aluminium (Al) [Fm-3m], self-supporting film (orientation (111), thickness 1.15 nm), 5 atomic layers thick, top surface covered by an ordered fluorine overlayer at 7.3 atoms nm⁻², T = 300 K, current ∥ [10-1] by PBEsol on rescaled r2SCAN geometries (remark: not checked against measurements) → ballistic conductance per unit width at E − EF = -0.2 eV 14.2 G₀/nm, ballistic conductance per unit width at E − EF = -0.1 eV 15.0 G₀/nm, ballistic conductance per unit width at E − EF = +0.1 eV 16.5 G₀/nm, ballistic conductance per unit width at E − EF = +0.2 eV 17.0 G₀/nm
gaseous SnH2(PH3), name: dihydrido(phosphine)tin by binary-encounter-Bethe (BEB) theory on Hartree-Fock orbitals with an ωB97M-V threshold (remark: not checked against measurements) → total ionization cross section at an incident electron energy of 10 eV 0.835 Å², total ionization cross section at an incident electron energy of 12 eV 1.87 Å², total ionization cross section at an incident electron energy of 15 eV 3.60 Å², total ionization cross section at an incident electron energy of 20 eV 6.15 Å², total ionization cross section at an incident electron energy of 30 eV 9.09 Å², total ionization cross section at an incident electron energy of 50 eV 10.5 Å²
hydroxylated (110) face of rutile SnO₂ with 4.7 terminal OH and 4.7 bridging OH per nm², reaction OH* + CF3COOH → O2CCF3* + H2O (surface group's replacement), in-plane supercell area 1.29 nm² by transition-state theory on HSE06-D3(BJ)//r2SCAN+rVV10 (remark: not checked against measurements; sensitive to the slab's thickness) → log₁₀ of the rate of crossing the barrier from the gas, per free site, in s⁻¹, at p = 1 Torr and T = 100 °C -2.9, log₁₀ of the rate of crossing the barrier from the gas, per free site, in s⁻¹, at p = 1 Torr and T = 200 °C -2.4, log₁₀ of the rate of crossing the barrier from the gas, per free site, in s⁻¹, at p = 1 Torr and T = 300 °C -2.0, log₁₀ of the rate of crossing the barrier from the gas, per free site, in s⁻¹, at p = 1 Torr and T = 400 °C -1.8, log10 k_ads→TS (k in s⁻¹) at 100 °C -1.1, log10 k_ads→TS (k in s⁻¹) at 200 °C 1.6
the first transition state in the aqueous oxidation of the Si-Si bond of Si(OSiH3)(SiH3)(OH)-SiH3 (a cluster model of silicon with oxygen) by HO2⁻, 3 further explicit waters, etchant at 1 mol/L, multistep oxidation; at this point: Si-O forms by B3LYP-D4/C-PCM → r(Si–Si_leaving) 2.345 Å, imaginary frequency magnitude 47 1/cm, length of the partially formed Si-O bond 2.334 Å, angle of the bond being formed to the leaving-group bond 80 deg
the reaction MoH2Cp2(g) + 5 HCHO(g) → Mo(s) + 5 C2H2(g) + 5 CO(g) + 6 H2(g) by CCSD(T) with measured sublimation enthalpies → 298 K reaction enthalpy 8.97 eV
MgF₂(110), vacancy left by removing a top Mg atom (originally bonded to 5 F) and 2 F, 1.58 nm² slab cell by HSE06-D3(BJ)//r2SCAN+rVV10 (remark: not checked against measurements) → change in energy once the other metal atoms can change sites -0.99 eV
bare Si(100), with buckled dimers (p(2×2)), reaction BCl3 → BCl2* + Cl* (dissociative adsorption), A_cell = 1.18 nm² by r2SCAN+rVV10 → newly formed B–Si bond distance in the final state 2.01 Å, newly formed Cl–Si bond distance in the final state 2.09 Å
wurtzite AlN with Be on 18.8% of the cation sites and compensating vacancies on 6.25% of the N sites, stress-free, one quasi-random Al39Be9N45 cell by r2SCAN+rVV10 → V per cation 20.23 Å³, c/a ratio 1.590, ⟨u⟩ 0.3870